First-principles data

compound & symmetry & system & method & calculated band gap [eV] & experiment \\
\hline
WLuMg$_{2}$O$_{6}$ & R3, No. 146 & - & DFT (PBEsol) & 0.00 & - \\
Al$_{4}$Ge$_{4}$Te$_{3}$S & Pm, No. 6 & - & HLE17 & 1.18 & - \\
Ni$_{2}$SrP$_{2}$ & I4/mmm, No. 139 & +2.4% biaxial strain in the (110) plane & rMS-RPBEl & 0.00 & unstrained Ni2SrP2 (phase not stated): band gap 0 eV (a metal, no gap) \\
Ba2AuCuBi2 & P-6m2 & at 6 GPa & HSE06 hybrid DFT & 0.00 & - \\